Simulation summary

1. MgCu2-type CeOs2: r²SCAN elastic constant (C11) 249 GPa, elastic constant (C12) 206 GPa, elastic constant (C44) 26.3 GPa
2. aluminum arsenite (AlAsO3) in #148: r²SCAN+rVV10 elastic constant (C15) -3.5 GPa
3. SrMgCo(PO4)2 in #2: r²SCAN+U elastic constant (C24) 4.0 GPa, elastic constant (C25) 6.3 GPa, elastic constant (C26) 5.6 GPa, elastic constant (C34) 3.9 GPa, elastic constant (C35) 10.7 GPa, elastic constant (C36) 1.3 GPa
4. Sc2SnS4 in Cmcm: r²SCAN elastic constant (C44) 23.7 GPa, elastic constant (C55) 32.9 GPa, elastic constant (C66) 43.0 GPa
5. MoI3 in P63/mcm: r²SCAN+U+rVV10 elastic constant (C11) 22.8 GPa, elastic constant (C12) 5.4 GPa, elastic constant (C13) 4.2 GPa, elastic constant (C33) 44.7 GPa, elastic constant (C44) 2.6 GPa
6. ScMg4Hf in #123: r²SCAN elastic constant (C11) 109 GPa, elastic constant (C12) 17.1 GPa, elastic constant (C13) 38.2 GPa, elastic constant (C33) 74.0 GPa, elastic constant (C44) 57.9 GPa, elastic constant (C66) 19.8 GPa
7. BaPtBi2 in #65: r²SCAN+rVV10 elastic constant (C44) 55.8 GPa, elastic constant (C55) 7.7 GPa, elastic constant (C66) 10.0 GPa
8. La4AuSn8 in #25: r²SCAN elastic constant (C11) 114 GPa, elastic constant (C12) 40.0 GPa, elastic constant (C13) 41.3 GPa, elastic constant (C22) 97.7 GPa, elastic constant (C23) 45.0 GPa, elastic constant (C33) 69.5 GPa
9. RbBaAsS4 in #11: r²SCAN+rVV10 elastic constant (C11) 34.0 GPa, elastic constant (C12) 7.5 GPa, elastic constant (C13) 12.1 GPa, elastic constant (C22) 51.0 GPa, elastic constant (C23) 9.8 GPa, elastic constant (C33) 26.5 GPa
10. Ba2CaCrN4 in #59: r²SCAN (remark: elastically unstable) elastic constant (C11) 137 GPa, elastic constant (C12) 51.6 GPa, elastic constant (C13) 31.8 GPa, elastic constant (C22) 133 GPa, elastic constant (C23) 72.2 GPa, elastic constant (C33) 128 GPa
11. BaAsO3 in #1: r²SCAN elastic constant (C11) 35.8 GPa, elastic constant (C12) 15.6 GPa, elastic constant (C13) 20.2 GPa, elastic constant (C22) 42.5 GPa, elastic constant (C23) 19.4 GPa, elastic constant (C33) 94.8 GPa
12. NiAsSe in P213: r²SCAN elastic constant (C11) 207 GPa, elastic constant (C12) 60.3 GPa, elastic constant (C44) 54.3 GPa